Simulation summary

Calculations on orthorhombic Ca3PbS4 (space group Pmmm) with r2SCAN+rVV10 yield a Fröhlich coupling α of the holes of 1.40, a binding of the holes' large polaron of 49.66 meV, a mass of the holes' large polaron of 0.463 mₑ, a mean energy of the longitudinal polar phonons of 35 meV and a static permittivity behind the polarons of 18.1.